{"compound": "OH-terminated amorphous SiO2 (4.1 OH nm⁻²)", "system": "reaction EtSH → SEt* + H* (by S-H scission, opening one of the surface's Si-O bonds; EtSH = ethanethiol), at a gas pressure of 10 Pa, in a 1.45 nm² simulation cell", "method": "transition-state theory on ωB97M-V//r2SCAN+rVV10", "remark": "r2SCAN+rVV10 missed its lab check on sticking probabilities; a lower path may exist; one patch of a glass that a learned potential made; the product can fall back, so it assumes a further step that takes 1 s; the slab has a lower form; with estimated vibrations", "log10 of the site-normalised net rate (s⁻¹) at 150 °C, parallel reactions not considered": -15.5, "log10 of the site-normalised net rate (s⁻¹) at 250 °C, parallel reactions not considered": -14.9, "log10 of the site-normalised net rate (s⁻¹) at 350 °C, parallel reactions not considered": -14.7, "log10 of the site-normalised net rate (s⁻¹) at 450 °C, parallel reactions not considered": -14.5}